Crystal	Space group	Theory	Optical reflectivity R at 450 nm [%]	Optical reflectivity R at 550 nm [%]	Optical reflectivity R at 633 nm [%]	Optical reflectivity R at 650 nm [%]
Ba4AuZn3	Pmm2	r2SCAN meta-GGA	47	58	64	64
Ga3RhLa3Si2	P-62m, #189	r2SCAN meta-GGA	52	55	54	53
SbSe2	R-3m	r2SCAN+rVV10	43	32	30	31
Ga3AgY2	P3m1, #156	r2SCAN meta-GGA	52	59	60	59
Rh2CaGeSi	I4mm, #107	r2SCAN meta-GGA	41	50	50	51
Sn2Ni9V	P4/mmm, #123	r2SCAN meta-GGA	61	67	67	68
FeZn2Al	I4/mmm	r2SCAN meta-GGA	62	55	53	53
NiMoTi2	Fm-3m, #225	r2SCAN meta-GGA	62	52	58	59
RhTi6P2	P-62m, #189	r2SCAN meta-GGA	49	56	61	61
ScMgZrAg	P4mm	r2SCAN meta-GGA	63	61	66	67
Ru2SrAsP	I4mm, #107	r2SCAN meta-GGA	43	40	41	42
Nb4TaHf	C2/m, #12	r2SCAN meta-GGA	50	49	57	60
PtVTa2N	P4/mmm, #123	r2SCAN meta-GGA	52	55	51	51
RhScAs	Pnma, #62	r2SCAN meta-GGA	49	45	47	48
OsLaGe3	I4mm, #107	r2SCAN meta-GGA	49	53	56	55
Pd5LaCa4	P4/mmm, #123	r2SCAN meta-GGA	44	62	66	67
AlHf2Ge4	P-4m2, #115	r2SCAN meta-GGA	54	53	55	55
ScTiCoNi	F-43m	r2SCAN meta-GGA	44	47	50	51
Pd3CuGe2	Ibam	r2SCAN meta-GGA	48	52	59	59
Au3La4Sb8	P-4m2, #115	r2SCAN+rVV10	50	50	47	46
ZnMgSc	P-62m, #189	r2SCAN meta-GGA	53	62	66	66
Mn2AlO6	P-31m	r2SCAN+U	24	22	18	19
Ca8AsP5	I-4, #82	r2SCAN meta-GGA	32	20	14	13
ZnCuRh2	Cm, #8	r2SCAN meta-GGA	61	64	62	62
RuNbSi	Pnma, #62	r2SCAN meta-GGA	51	55	56	57
Ca2Ge2Si	C2/m, #12	r2SCAN meta-GGA	42	40	41	40
Sn6YLa	P4/mmm, #123	r2SCAN meta-GGA	69	72	72	72
Au5Ag7	Pmm2, #25	r2SCAN meta-GGA	46	91	95	95
In3Au2PdSc3	P-62m, #189	r2SCAN meta-GGA	46	56	57	57
Ni2Hf2P3	C2/m, #12	r2SCAN meta-GGA	44	46	48	49
InZn2Zr2	Cmmm, #65	r2SCAN meta-GGA	51	51	52	52
Sr2AgGa2	C2/m	r2SCAN meta-GGA	50	56	55	56